Relaxed structures from a DFT study of F on N's site at the perfect basal screw dislocation in GaN (P63mc)

They can include metastable forms and reference structures, such as a clean host or a free molecule. Learned potentials proposed many of the starting structures, and made any amorphous part.

The defect in the perfect supercell (FGa288N287, charge +1, net moment 1 μB), relaxed in r2SCAN:
576
Lattice="16.5425 -15.5511 0 16.5425 15.5511 0 0 0 12.7345" pbc="T T T"
N 18.38 -13.602 0.003
N 14.707 -11.005 0.001
N 20.219 -11.005 0.004
Ga 12.865 -10.365 0
Ga 18.381 -10.365 0.005
N 12.869 -8.416 0
N 18.381 -8.417 0.003
N 23.894 -8.417 0.001
Ga 9.195 -7.779 0
Ga 14.706 -7.774 0.001
Ga 20.219 -7.773 0.001
N 9.194 -5.826 0
N 14.707 -5.824 0.001
N 20.218 -5.823 0
N 25.731 -5.826 -0.001
Ga 7.359 -5.19 0
Ga 12.869 -5.185 0.001
Ga 18.381 -5.182 0.001
Ga 23.892 -5.186 -0.001
N 7.354 -3.235 0.002
N 12.869 -3.233 0.001
N 18.381 -3.231 0
N 23.893 -3.233 -0.001
Ga 9.196 -2.596 0.001
Ga 14.707 -2.593 0
Ga 20.218 -2.593 0
N 3.683 -0.655 0.006
N 9.193 -0.643 0.002
N 14.707 -0.64 0
N 20.219 -0.64 0
Ga 7.36 -0.003 0.005
Ga 12.869 -0.003 0.001
Ga 18.381 -0.002 0
N 7.354 1.949 0.003
N 23.897 1.95 -0.001
N 12.868 1.951 0.001
N 18.382 1.952 0
Ga 3.695 2.605 0.009
Ga 9.195 2.589 0.001
Ga 14.706 2.588 0
Ga 20.22 2.588 -0.001
N 9.19 4.541 0.001
N 14.705 4.543 0
N 20.221 4.543 -0.001
N 25.736 4.541 -0.001
Ga 7.355 5.183 0.001
Ga 12.865 5.176 0
Ga 23.898 5.179 -0.001
N 23.899 7.133 -0.001
Ga 9.189 7.771 0
F 17.172 14.646 1.1
N 15.626 -13.602 1.588
Ga 17.475 -12.97 1.615
N 11.951 -11.009 1.592
N 17.463 -11.021 1.595
Ga 15.628 -10.365 1.593
Ga 21.144 -10.359 1.595
N 10.113 -8.418 1.592
N 15.626 -8.417 1.593
N 21.139 -8.411 1.592
Ga 11.95 -7.776 1.592
Ga 17.463 -7.773 1.594
Ga 22.977 -7.775 1.592
N 6.437 -5.827 1.592
N 11.95 -5.825 1.592
N 17.463 -5.823 1.593
N 22.975 -5.823 1.592
Ga 10.113 -5.187 1.592
Ga 15.625 -5.183 1.592
Ga 21.137 -5.184 1.592
Ga 26.647 -5.19 1.591
N 4.596 -3.236 1.593
N 10.112 -3.234 1.593
N 15.625 -3.231 1.592
N 21.137 -3.232 1.592
N 26.649 -3.235 1.59
Ga 6.441 -2.596 1.593
Ga 11.951 -2.594 1.592
Ga 17.462 -2.592 1.592
Ga 22.974 -2.594 1.591
Ga 28.482 -2.6 1.589
N 6.432 -0.641 1.593
N 11.95 -0.641 1.592
N 17.463 -0.639 1.592
N 22.976 -0.641 1.591
N 28.486 -0.643 1.589
Ga 4.602 0.006 1.608
Ga 10.114 -0.004 1.593
Ga 15.625 -0.002 1.592
Ga 21.137 -0.002 1.591
Ga 26.642 -0.003 1.591
Ga 31.958 0.056 1.578
N 10.11 1.95 1.593
N 26.654 1.949 1.591
N 4.597 1.954 1.599
N 15.625 1.952 1.592
N 21.14 1.952 1.591
Ga 6.443 2.592 1.595
Ga 11.949 2.587 1.592
Ga 17.463 2.589 1.591
Ga 22.977 2.588 1.591
Ga 28.487 2.592 1.591
N 6.435 4.543 1.593
N 11.947 4.541 1.592
N 17.463 4.545 1.591
N 22.98 4.541 1.591
Ga 10.109 5.179 1.593
Ga 15.624 5.178 1.591
Ga 21.142 5.176 1.591
Ga 26.653 5.181 1.591
N 10.108 7.133 1.592
N 15.623 7.138 1.59
N 21.143 7.13 1.591
Ga 11.944 7.767 1.591
Ga 17.463 7.765 1.59
Ga 22.982 7.769 1.591
N 11.945 9.723 1.59
N 17.461 9.739 1.587
Ga 15.593 10.315 1.588
Ga 21.146 10.357 1.592
N 15.595 12.287 1.586
Ga 17.452 12.674 1.572
N 18.403 -13.548 3.219
Ga 14.702 -12.947 3.2
N 14.708 -11.006 3.184
N 20.228 -10.992 3.188
Ga 12.866 -10.365 3.183
Ga 18.384 -10.367 3.188
N 12.87 -8.416 3.183
N 18.381 -8.417 3.185
N 23.894 -8.416 3.185
Ga 9.195 -7.779 3.184
Ga 14.706 -7.773 3.184
Ga 20.22 -7.774 3.186
N 9.194 -5.826 3.184
N 14.707 -5.823 3.184
N 20.219 -5.823 3.184
N 25.731 -5.826 3.183
Ga 7.358 -5.189 3.184
Ga 12.869 -5.184 3.184
Ga 18.381 -5.183 3.185
Ga 23.893 -5.186 3.184
N 7.354 -3.234 3.184
N 12.868 -3.232 3.184
N 18.381 -3.231 3.184
N 23.894 -3.233 3.183
N 29.405 -3.237 3.181
Ga 3.69 -2.589 3.185
Ga 9.195 -2.595 3.184
Ga 14.707 -2.593 3.184
Ga 20.218 -2.593 3.183
Ga 25.729 -2.597 3.183
N 31.247 -0.656 3.186
N 3.704 -0.64 3.205
N 9.193 -0.642 3.184
N 14.706 -0.64 3.184
N 20.219 -0.64 3.183
N 25.732 -0.643 3.183
Ga 7.359 -0.003 3.186
Ga 12.869 -0.003 3.184
Ga 18.381 -0.002 3.183
Ga 23.892 -0.003 3.183
Ga 29.38 -0.005 3.192
N 23.897 1.949 3.183
N 29.415 1.946 3.182
N 7.354 1.95 3.187
N 12.868 1.951 3.184
N 18.382 1.952 3.183
Ga 3.704 2.616 3.198
Ga 9.195 2.589 3.186
Ga 14.706 2.588 3.183
Ga 20.22 2.588 3.183
Ga 25.732 2.589 3.183
N 9.191 4.542 3.185
N 14.705 4.543 3.183
N 20.221 4.543 3.183
N 25.736 4.541 3.183
Ga 7.355 5.184 3.186
Ga 12.865 5.176 3.184
Ga 18.383 5.178 3.183
Ga 23.898 5.179 3.183
N 12.863 7.131 3.183
N 18.383 7.137 3.181
N 23.899 7.133 3.183
Ga 9.189 7.772 3.184
Ga 14.7 7.759 3.187
Ga 20.227 7.762 3.183
N 14.697 9.716 3.19
N 20.227 9.72 3.184
Ga 18.394 10.328 3.199
Ga 12.856 10.356 3.184
N 18.385 12.315 3.184
Ga 14.696 12.935 3.19
Ga 1.885 0.055 3.251
N 15.63 -13.597 4.777
Ga 17.462 -12.935 4.801
N 11.951 -11.01 4.774
N 17.461 -10.992 4.785
Ga 15.623 -10.358 4.78
Ga 21.145 -10.359 4.783
N 10.113 -8.418 4.775
N 15.624 -8.411 4.776
N 21.139 -8.41 4.779
Ga 11.95 -7.776 4.776
Ga 17.463 -7.774 4.777
Ga 22.977 -7.775 4.777
N 6.438 -5.827 4.775
N 11.951 -5.825 4.776
N 17.463 -5.823 4.776
N 22.976 -5.823 4.776
Ga 10.114 -5.187 4.776
Ga 15.625 -5.183 4.776
Ga 21.137 -5.184 4.776
Ga 26.647 -5.19 4.776
N 4.596 -3.235 4.774
N 10.112 -3.234 4.776
N 15.625 -3.232 4.776
N 21.137 -3.232 4.775
N 26.65 -3.236 4.774
Ga 6.441 -2.597 4.777
Ga 11.951 -2.594 4.776
Ga 17.462 -2.592 4.776
Ga 22.974 -2.594 4.775
Ga 28.483 -2.602 4.777
N 0.926 -0.641 4.799
N 6.449 -0.644 4.783
N 11.95 -0.641 4.776
N 17.463 -0.639 4.775
N 22.976 -0.641 4.774
N 28.486 -0.647 4.778
Ga 4.623 0.005 4.798
Ga 10.114 -0.004 4.777
Ga 15.625 -0.002 4.775
Ga 21.137 -0.003 4.775
Ga 26.644 -0.004 4.776
Ga 32.178 0.006 4.778
N 10.111 1.95 4.777
N 26.655 1.949 4.774
N 4.606 1.955 4.786
N 15.625 1.952 4.775
N 21.139 1.951 4.774
Ga 6.445 2.594 4.782
Ga 11.95 2.587 4.776
Ga 17.463 2.588 4.775
Ga 22.977 2.588 4.774
Ga 28.488 2.591 4.777
N 6.436 4.545 4.779
N 11.947 4.541 4.776
N 17.463 4.543 4.774
N 22.979 4.541 4.774
Ga 10.11 5.18 4.777
Ga 15.624 5.175 4.776
Ga 21.141 5.177 4.775
Ga 26.654 5.181 4.775
N 10.108 7.133 4.776
N 15.624 7.131 4.776
N 21.142 7.132 4.775
Ga 11.944 7.768 4.776
Ga 17.462 7.761 4.778
Ga 22.981 7.77 4.775
N 11.944 9.723 4.776
N 17.461 9.72 4.778
Ga 15.622 10.356 4.777
Ga 21.146 10.361 4.778
N 15.627 12.315 4.771
Ga 17.46 12.961 4.78
N 18.386 -13.596 6.378
Ga 14.702 -12.958 6.37
N 14.706 -11.008 6.369
N 20.221 -11.003 6.371
Ga 12.867 -10.367 6.368
Ga 18.385 -10.357 6.375
N 12.869 -8.417 6.367
N 18.382 -8.41 6.371
N 23.894 -8.416 6.369
Ga 9.195 -7.779 6.367
Ga 14.705 -7.773 6.369
Ga 20.221 -7.771 6.37
N 9.195 -5.826 6.367
N 14.707 -5.822 6.368
N 20.219 -5.821 6.368
N 25.731 -5.826 6.367
Ga 7.359 -5.189 6.367
Ga 12.869 -5.184 6.367
Ga 18.381 -5.183 6.368
Ga 23.893 -5.186 6.368
N 7.356 -3.236 6.368
N 12.868 -3.232 6.367
N 18.381 -3.231 6.367
N 23.894 -3.233 6.367
N 29.41 -3.236 6.364
Ga 3.683 -2.596 6.368
Ga 9.196 -2.596 6.368
Ga 14.707 -2.593 6.367
Ga 20.218 -2.593 6.367
Ga 25.729 -2.597 6.366
N 3.684 -0.641 6.375
N 9.198 -0.643 6.37
N 14.707 -0.64 6.367
N 20.219 -0.64 6.366
N 25.731 -0.643 6.366
N 31.248 -0.642 6.357
Ga 1.851 0.005 6.382
Ga 7.367 -0.003 6.374
Ga 12.869 -0.003 6.368
Ga 18.381 -0.002 6.367
Ga 23.892 -0.003 6.366
Ga 29.407 -0.003 6.366
N 7.358 1.95 6.373
N 23.897 1.95 6.366
N 29.411 1.949 6.366
N 12.868 1.95 6.368
N 18.382 1.951 6.366
Ga 3.683 2.598 6.375
Ga 9.197 2.59 6.37
Ga 14.706 2.587 6.367
Ga 20.22 2.587 6.366
Ga 25.733 2.589 6.366
N 9.192 4.542 6.369
N 14.705 4.541 6.367
N 20.221 4.541 6.366
N 25.737 4.541 6.366
Ga 7.356 5.183 6.371
Ga 12.867 5.178 6.367
Ga 18.383 5.176 6.367
Ga 23.898 5.179 6.366
N 12.866 7.133 6.367
N 18.384 7.132 6.366
N 23.899 7.133 6.366
Ga 9.189 7.772 6.368
Ga 14.703 7.767 6.367
Ga 20.223 7.768 6.367
N 14.704 9.724 6.365
N 20.222 9.723 6.366
Ga 12.864 10.36 6.366
Ga 18.386 10.359 6.367
N 18.385 12.315 6.36
Ga 14.702 12.954 6.365
N 15.627 -13.602 7.959
Ga 17.462 -12.952 7.963
N 11.95 -11.01 7.959
N 17.463 -11.004 7.963
Ga 15.624 -10.364 7.96
Ga 21.142 -10.365 7.963
N 10.113 -8.418 7.958
N 15.625 -8.414 7.96
N 21.138 -8.415 7.962
Ga 11.95 -7.777 7.959
Ga 17.462 -7.771 7.962
Ga 22.976 -7.776 7.96
N 6.437 -5.827 7.958
N 11.951 -5.825 7.959
N 17.462 -5.821 7.96
N 22.975 -5.824 7.959
Ga 10.114 -5.187 7.959
Ga 15.625 -5.182 7.96
Ga 21.137 -5.183 7.96
Ga 26.649 -5.189 7.958
N 4.599 -3.236 7.958
N 10.113 -3.235 7.96
N 15.624 -3.231 7.96
N 21.137 -3.231 7.959
N 26.651 -3.235 7.957
Ga 6.441 -2.597 7.959
Ga 11.951 -2.595 7.96
Ga 17.462 -2.593 7.959
Ga 22.973 -2.594 7.958
Ga 28.486 -2.598 7.955
N 0.915 -0.647 7.951
N 6.441 -0.643 7.963
N 11.952 -0.642 7.96
N 17.463 -0.64 7.959
N 22.974 -0.642 7.957
N 28.489 -0.644 7.953
Ga 4.609 -0.001 7.962
Ga 10.117 -0.003 7.961
Ga 15.625 -0.003 7.959
Ga 21.136 -0.003 7.958
Ga 26.648 -0.004 7.956
Ga 32.163 -0.002 7.951
N 10.112 1.95 7.962
N 26.653 1.949 7.957
N 4.599 1.951 7.965
N 15.625 1.95 7.959
N 21.139 1.95 7.958
Ga 6.439 2.591 7.963
Ga 11.95 2.588 7.96
Ga 17.463 2.587 7.958
Ga 22.976 2.588 7.957
Ga 28.488 2.59 7.957
N 6.434 4.543 7.962
N 11.948 4.542 7.959
N 17.463 4.541 7.957
N 22.979 4.541 7.958
Ga 10.111 5.18 7.96
Ga 15.624 5.177 7.958
Ga 21.141 5.178 7.958
Ga 26.654 5.181 7.958
N 10.109 7.133 7.96
N 15.625 7.133 7.958
N 21.142 7.132 7.957
Ga 11.946 7.769 7.958
Ga 17.463 7.767 7.956
Ga 22.981 7.769 7.958
N 11.946 9.724 7.957
N 17.462 9.723 7.954
Ga 15.623 10.359 7.956
Ga 21.144 10.36 7.957
N 15.625 12.316 7.955
Ga 17.463 12.95 7.951
Ga 14.7 -12.958 9.544
Ga 12.867 -10.367 9.55
N 25.73 -5.827 9.549
Ga 7.36 -5.19 9.549
N 23.893 -3.234 9.55
N 29.409 -3.236 9.548
Ga 3.682 -2.6 9.546
Ga 25.728 -2.597 9.547
N 25.727 -0.644 9.544
N 31.245 -0.644 9.544
Ga 1.845 0.001 9.512
Ga 23.89 -0.003 9.547
Ga 29.402 -0.003 9.543
N 23.896 1.95 9.549
N 29.409 1.949 9.549
Ga 20.22 2.587 9.55
Ga 25.731 2.589 9.548
N 14.705 4.541 9.549
N 20.222 4.541 9.549
N 25.736 4.541 9.55
Ga 18.384 5.175 9.548
Ga 23.897 5.179 9.549
N 12.866 7.133 9.55
N 18.384 7.131 9.546
N 23.899 7.133 9.55
Ga 14.703 7.768 9.547
Ga 20.223 7.766 9.548
N 14.704 9.725 9.547
N 20.222 9.723 9.549
Ga 12.863 10.36 9.547
Ga 18.385 10.356 9.541
N 18.384 12.313 9.543
Ga 14.7 12.952 9.543
N 18.383 -13.599 9.555
N 14.707 -11.009 9.552
N 20.22 -11.008 9.555
Ga 18.384 -10.362 9.553
N 12.869 -8.416 9.551
N 18.381 -8.414 9.553
N 23.894 -8.417 9.552
Ga 9.195 -7.779 9.55
Ga 14.706 -7.773 9.551
Ga 20.22 -7.773 9.553
N 9.195 -5.827 9.551
N 14.707 -5.823 9.552
N 20.219 -5.823 9.552
Ga 12.869 -5.185 9.551
Ga 18.381 -5.183 9.552
Ga 23.892 -5.187 9.55
N 7.357 -3.236 9.55
N 12.868 -3.233 9.552
N 18.381 -3.231 9.551
Ga 9.197 -2.597 9.551
Ga 14.707 -2.593 9.552
Ga 20.218 -2.593 9.551
N 3.68 -0.643 9.553
N 9.196 -0.643 9.553
N 14.707 -0.64 9.552
N 20.219 -0.64 9.55
Ga 7.364 -0.003 9.551
Ga 12.87 -0.003 9.552
Ga 18.381 -0.002 9.551
N 7.354 1.949 9.555
N 12.868 1.95 9.552
N 18.382 1.951 9.55
Ga 3.681 2.595 9.554
Ga 9.194 2.589 9.553
Ga 14.706 2.587 9.55
N 9.19 4.541 9.552
Ga 7.354 5.182 9.553
Ga 12.867 5.178 9.55
Ga 9.189 7.771 9.551
N 15.624 -13.601 11.141
Ga 17.453 -12.944 11.132
N 11.95 -11.008 11.142
N 17.463 -11.005 11.146
Ga 15.623 -10.361 11.141
Ga 21.14 -10.364 11.144
N 10.113 -8.417 11.142
N 15.625 -8.414 11.143
N 21.137 -8.415 11.145
Ga 11.95 -7.777 11.142
Ga 17.463 -7.773 11.145
Ga 22.976 -7.776 11.144
N 6.44 -5.827 11.141
N 11.951 -5.825 11.143
N 17.463 -5.823 11.144
N 22.975 -5.824 11.143
Ga 10.114 -5.187 11.143
Ga 15.625 -5.183 11.143
Ga 21.137 -5.184 11.143
Ga 26.646 -5.19 11.14
N 4.6 -3.237 11.14
N 10.112 -3.234 11.144
N 15.625 -3.232 11.143
N 21.137 -3.232 11.143
N 26.647 -3.236 11.14
Ga 6.444 -2.601 11.142
Ga 11.951 -2.595 11.143
Ga 17.462 -2.592 11.143
Ga 22.974 -2.594 11.142
Ga 28.48 -2.601 11.134
N 0.92 -0.643 11.102
N 6.443 -0.647 11.145
N 11.95 -0.642 11.144
N 17.463 -0.64 11.143
N 22.975 -0.641 11.141
N 28.474 -0.647 11.126
Ga 4.623 -0.004 11.129
Ga 10.114 -0.004 11.145
Ga 15.625 -0.002 11.143
Ga 21.137 -0.002 11.142
Ga 26.636 -0.003 11.134
Ga 32.158 0.002 11.127
N 4.595 1.946 11.15
N 10.111 1.949 11.145
N 26.652 1.949 11.141
N 15.625 1.952 11.143
N 21.139 1.951 11.142
Ga 6.44 2.591 11.146
Ga 11.95 2.587 11.143
Ga 17.463 2.588 11.142
Ga 22.977 2.588 11.141
Ga 28.485 2.593 11.137
N 6.432 4.542 11.145
N 11.947 4.541 11.142
N 17.464 4.543 11.142
N 22.98 4.541 11.142
Ga 10.11 5.179 11.143
Ga 15.624 5.174 11.14
Ga 21.142 5.176 11.14
Ga 26.653 5.182 11.142
N 10.108 7.133 11.142
N 15.623 7.129 11.139
N 21.143 7.131 11.139
Ga 11.944 7.768 11.14
Ga 17.46 7.758 11.134
Ga 22.982 7.769 11.141
N 11.943 9.723 11.138
N 17.458 9.716 11.129
Ga 15.621 10.356 11.136
Ga 21.148 10.356 11.136
N 15.625 12.318 11.141
Ga 17.46 12.947 11.123
Ga 1.934 0.055 12.558
Ga 14.696 -12.945 12.718
N 29.402 -3.238 12.73
Ga 3.691 -2.616 12.732
Ga 25.728 -2.597 12.732
N 25.731 -0.643 12.732
N 31.206 -0.643 12.709
Ga 23.891 -0.003 12.733
Ga 29.362 0 12.711
N 29.408 1.951 12.732
Ga 25.732 2.589 12.733
Ga 18.383 5.178 12.733
N 12.863 7.13 12.733
N 18.383 7.138 12.732
Ga 14.699 7.758 12.727
Ga 20.229 7.759 12.732
N 14.696 9.716 12.723
N 20.232 9.716 12.731
Ga 18.397 10.316 12.706
Ga 12.855 10.357 12.729
N 18.394 12.288 12.707
Ga 14.688 12.947 12.72
